DFT results

With CCSD(T)//ωB97X-D3(BJ), we obtain for ion-pair production in the gas phase (e + POF2 → PF2⁺ + O⁻ + e) (remark: not checked against measurements) a thermochemical threshold energy at 0 K of 12.53 eV.

Calculations on gaseous BCl3(thf)⁺ (doublet, cation of: trichloro(tetrahydrofuran)boron) with ωB97X-D3(BJ) yield a highest Hirshfeld spin population on one Cl atom of 0.51 and a Hirshfeld spin population on the tetrahydrofuran ligand of 0.00.

Calculations on the dissociation step Ni(CO)4(ad) → Ni(CO)3(ad) + CO(ad) on Al/Ni-terminated NiAl(110) precovered with 22.4 × 10¹⁴ Ni atoms/cm² (0.94 nm² cell) with harmonic transition-state theory on optB88-vdW//rev-vdW-DF2 (remark: the same calculation in rev-vdW-DF2 missed its lab check on clean surfaces' barriers; may be too fast, as any rise to the separated fragments isn't counted) yield a log10 of the reaction probability per collision from the gas (300 °C) of 0.0.

With DD-RSH-CAM, we obtain for Mg at an interstitial site in alpha-quartz GeO2 (remark: a further charge may be stable; a lower state may be missing; this method missed its lab check) a highest stable charge of 2 e and a lowest stable charge of 0.00 e.

With GGA-PBEsol, we obtain for monolayer GeS in the SnS structure (at +2% strain along the armchair axis with the other axis held, relaxed from a polar start) (remark: not checked against measurements) a lattice constant along the armchair axis of 4.112 Å, a lattice constant along the zigzag axis of 3.736 Å, a thickness between its outer atomic planes of 2.44 Å, a polar displacement of the metals along the armchair axis of 0.397 Å, an in-plane 2D polarization of 391 pC/m and an effective charge of a metal atom over its polar displacement of 4.7 e.

Calculations on Ti diffusion via vacancies in Ta2N [P-31m] (on Ta's site, paired with a vacancy of Ta) with PBEsol on r2SCAN geometries (remark: not checked against measurements) yield a solute-vacancy binding energy (positive if they attract) of 0.00 eV.

With ωB97M-V//ωB97X-D3(BJ), we obtain for gaseous ZrFCl (name: chlorofluorozirconium) (remark: not checked against measurements) an adiabatic ionization energy of 7.15 eV and a vertical electron affinity of 1.21 eV.

Calculations on the third transition state in the aqueous cleavage of the Si-N bond of Si(NHSiH3)2(NH2)-NHSiH3 (a cluster model of silicon nitride) by HF2⁻ (3 further explicit waters, etchant at 1 mol/L, associative path; at this point: H transfer) with ωB97M-V/SMD//B3LYP-D4 yield a Si-N Wiberg bond order (bond to the leaving group) of 0.44, an intrinsic atomic orbital charge on the central Si of 1.76 e and an intrinsic atomic orbital charge on the leaving N of -0.96 e.

With GGA-PBEsol, we obtain for the band of the bend of SiH bonded to three Si (4 modes per cell) at the reacting site after the step Cl* + H* → HCl(g) (at two bonded surface atoms (Si-Cl and Si-H)) on otherwise H-covered Si(110) (1.3 nm² cell) (remark: the product may have lower forms) a harmonic wavenumber (intensity-weighted mean) of 590 cm-1.

Calculations on tricarbonyl(cycloheptatriene)molybdenum adsorbed on a full inhibitor layer of acetylacetone (enol) (bound by Hacac → C5H7O2* + ½ H2; 3.3 per nm²), less one molecule per cell, on bare Mo(110) (1.54 nm² cell, gas at 10 Pa) with transition-state theory on rev-vdW-DF2//r2SCAN+rVV10 (remark: not checked against measurements; with estimated vibrations) yield a log10 of the equilibrium fractional coverage by the intact molecule, ignoring reactions (250 °C) of -4.5.

With ωB97M-V//ωB97X-D3(BJ), we obtain for gaseous Hf(SH)4 (name: tetrakis(sulfanyl)hafnium) a change in the cation's energy on relaxing from the neutral's geometry of -0.76 eV and a change in the anion's energy on relaxing from the neutral's geometry of -0.54 eV.

With ωB97M-V//ωB97X-D3(BJ), we obtain for gaseous C4H5F2 (SMILES FC1(F)[CH]CC1) (remark: not checked against measurements) an adiabatic electron affinity of 1.09 eV.

Calculations on vacancy-compensated ZB Ga0.75Sc0.25N (4.17% of cation sites and 4.17% of N sites vacant) (stress-free, one quasi-random Ga34Sc12N46 cell) with r²SCAN (remark: not checked against measurements) yield an energy relative to the wurtzite phase of 81.1 meV per formula unit.

Calculations on a Zn dopant on a Ga site in β-Ga2O3 (charge +1, spin 1, on the Ga site with 4 O at a mean 1.84 Å, about Cs symmetry, nucleus: Zn with 4 O at 1.85 to 2.01 Å, part of the defect, 2.01 Å from the atom with the most spin) with HSE yield a quadrupole coupling eQVzz/h of ⁶⁷Zn of -32.7 MHz, a field-gradient asymmetry η of 0.35, a net spin on the atom (in its Voronoi cell) of 0.006 electrons, a net s spin on the atom (in its PAW sphere) of -0.006 electrons, a net p spin on the atom (in its PAW sphere) of -0.010 electrons and a net d spin on the atom (in its PAW sphere) of 0.021 electrons.

With optB88-vdW//rev-vdW-DF2, we obtain for the decomposition CH2C* → CHC* + H* over Si-terminated IrSi(011), indexed with b < a < c (remark: not checked against measurements) a reaction energy (each species adsorbed separately) of 0.52 eV.

Calculations on gaseous ZnCl(OMe) (name: chloro(methoxo)zinc) with ωB97M-V without VV10//ωB97X-D3(BJ) yield a dipole moment of 1.52 D.

With scalar-relativistic PBE0, we obtain for a neutral He atom interacting with a neutral Cu atom in vacuum (lowest electronic state found, relative to the separate atoms) (remark: not checked against measurements) an interaction energy (2 Å apart) of 0.301 eV, an interaction energy (2.2 Å apart) of 0.195 eV, an interaction energy (2.4 Å apart) of 0.123 eV, an interaction energy (2.6 Å apart) of 0.075 eV and an interaction energy (2.8 Å apart) of 0.044 eV.

Calculations on a-InGaZnO4 with interstitial H (mean over samples, Fermi level at the conduction band minimum, against ½H2) with HSE06 (relaxed in HSE06) (remark: a learned potential made the glass; not checked against measurements) yield a formation energy at the most stable site (charge +1) of -1.03 eV and a formation energy at the most stable site (charge -1, counting only the hydride at -1) of 0.60 eV.

With PBEsol on r2SCAN+rVV10 geometries, we obtain for Ruddlesden-Popper Sr4Ti3O10 with 1 Al for Ti and 1 Nb for Ti in 2 formula units (lowest arrangement found, stress-free, space group Cmmm, the ideal Ruddlesden-Popper cell's axes a ≤ b) (remark: not checked against measurements) a mean Born effective charge of O along a of -2.92 e, a mean Born effective charge of O along b of -2.92 e and a mean Born effective charge of O along c of -2.74 e.

With transition-state theory on r2SCAN+rVV10, we obtain for aniline adsorbed on hydrogen-passivated Si0.5Ge0.5(100)-(2×1) surface with a single H on every dimer atom (1.22 nm² cell) (remark: not checked against measurements; one random arrangement of the alloy) a log10 of the rate constant of molecular desorption in s⁻¹ (150 °C) of 12.7.

Calculations on gaseous CClBr3 (name: tribromochloromethane) with r2SCAN-D4//ωB97X-D3(BJ) (remark: not checked against measurements; the ion is at best metastable) yield an adiabatic ionization energy (the cation is rearranged) of 9.86 eV.

Calculations on N on O's site in amorphous Ga-Zn oxide (Ga:Zn = 1:5) (at an O site originally bonded to Ga at 1.80 Å, Ga at 1.82 Å, Zn at 1.96 Å) with DD-PBE0 (remark: a learned potential made the glass; not checked against measurements, and a related check on crystals missed; a single hole may be bound too weakly; one site in one model; includes a lasting rearrangement of the glass) yield an effective correlation energy U of 1.11 eV.

With scalar-relativistic PBE0, we obtain for an isolated pair of neutral Te and Pb atoms (lowest electronic state found, relative to the separate atoms) (remark: not checked against measurements; lacks spin-orbit coupling, which matters here) an interaction energy (1.2 Å apart) of 153.9 eV, an interaction energy (1.3 Å apart) of 100.4 eV, an interaction energy (1.4 Å apart) of 65.91 eV, an interaction energy (1.5 Å apart) of 43.19 eV, an interaction energy (1.6 Å apart) of 27.93 eV and an interaction energy (1.8 Å apart) of 10.32 eV.

Calculations on tricarbonyl(trimethylenemethane)ruthenium adsorbed on a full inhibitor layer of (dimethylamino)dimethyl(3,3,3-trifluoropropyl)silane (bound by SiMe2(C2H4CF3)(NMe2) + H* → SiC5H10F3* + C2H7N; 0.7 per nm²) on methylated amorphous SiO2 with 2.8 × 10¹⁴ Si-CH3/cm² and 1.4 × 10¹⁴ OH/cm² (SiOCH model) (1.45 nm² cell) with transition-state theory on optB88-vdW//r2SCAN+rVV10 (remark: not checked against measurements; one patch of a glass that a learned potential made; the slab may have a lower form; with estimated vibrations) yield a Arrhenius activation energy of molecular desorption (250 °C) of 0.67 eV, a log10 of the rate constant of molecular desorption in s⁻¹ (150 °C) of 9.6, a log10 of the rate constant of molecular desorption in s⁻¹ (250 °C) of 11.1 and a log10 of the rate constant of molecular desorption in s⁻¹ (350 °C) of 12.1.

With scalar-relativistic ωB97M-V, we obtain for an isolated pair of neutral B and Sc atoms (lowest electronic state found, head-on collision, by centre-of-mass energy) (remark: not checked against measurements) a distance of closest approach (at 1000 eV) of 0.3045 Å and a distance of closest approach (at 3000 eV) of 0.1793 Å.

With r2SCAN with HSE06 band edges, we obtain for a Ti dopant on a Ga site in ordered Ga0.125Al0.875N [Cm] (an ordered alloy) (remark: this method missed its lab check on levels) a zero phonon line (hole capture at charge 0) of 3.85 eV, a relaxation energy (hole capture at charge 0) of 0.81 eV, a mean phonon energy (hole capture at charge 0) of 84 meV, a lower bound on the Huang Rhys factor (hole capture at charge 0) of 9.6, a classical barrier to nonradiative capture (hole capture at charge 0) of 2.84 eV and an emission width at 300 K (hole capture at charge 0) of 0.64 eV.

With r²SCAN, we obtain for an O atom (bonded to 3 In and 1 Ga at 2.11 to 2.32 Å) in amorphous InGaZnO_x (In/Ga/Zn molar ratio 3/1/2) (defect-free, quenched sample 4) (remark: such values missed their lab check; a learned potential made the glass) a quadrupole coupling C_Q of ¹⁷O of 2.13 MHz and a field-gradient asymmetry η of 0.19.

Calculations on an ordered monolayer of the thiol C10H5F17S (R-SH → RS* + H*, R = 1H,1H,2H,2H-perfluorodecyl, H* on a surface anion) on adsorbate-free monoclinic HfO2(001) surface (2.53 molecules per nm², 2 per cell) with rev-vdW-DF2 (remark: this kind of calculation missed its lab check; such tilts were far too large) yield a mean tilt of the tails from the surface normal of 47.5 degrees.

Calculations on the aqueous cleavage of the Si-O bond of SiH2(OH)-OSiH3 (a cluster model of hydrogen silsesquioxane) by HF with H3O⁺ (3 further explicit waters, etchant at 1 mol/L, its parts already together, associative path) with ωB97M-V/SMD//B3LYP-D4 (remark: this method missed its lab check) yield a Gibbs energy barrier at 25 °C (largest rise from the reactants or any minimum reached first) of 58.4 kJ/mol and a log10 of the Eyring rate per bond in s⁻¹ (25 °C, 1 mol/L of preassociated etchant) of 2.6.

Calculations on orthorhombic PtF6 [Pnma] with optB88-vdW//rev-vdW-DF2 (remark: not checked against measurements; open d shells are described poorly without a U) yield a harmonic free energy of formation at 200 °C (from solid Pt and F2 gas at 1 bar) of -0.895 eV/atom, a harmonic free energy of formation at 300 °C (from solid Pt and F2 gas at 1 bar) of -0.832 eV/atom and a harmonic free energy of formation at 400 °C (from solid Pt and F2 gas at 1 bar) of -0.769 eV/atom.

With DD-r2SCAN + one-dimensional multiphonon theory with HSE06 coupling, we obtain for a Ge dopant on a N site in alpha-GaN (net spin 1 μB at charge 0 and 0 μB at charge -1) (remark: from an extrapolated curve; other routes probably dominate; such values missed their lab check badly, and real capture can be far faster) a direct multiphonon capture cross-section at 300 K (hole capture at charge -1) of 2.4e-22 cm².

Calculations on gaseous BF3(OH2) (name: aquatrifluoroboron) with ωB97M-V without VV10//ωB97X-D3(BJ) yield a dipole moment of 4.45 D.